Computed values

| compound | system | theory | result |
|---|---|---|---|
| 2H-MoSe2 | Br substitutional on Se (BrSe), in the growth environment that most promotes this defect | r²SCAN+rVV10 with HSE06 band edges | midgap formation energy 1.10 eV |
| (100) trirutile-type Bi2MgO6 surface | top layer 3 O, then Bi2Mg | DFT-r2SCAN | γ_surf 1.15 J/m² |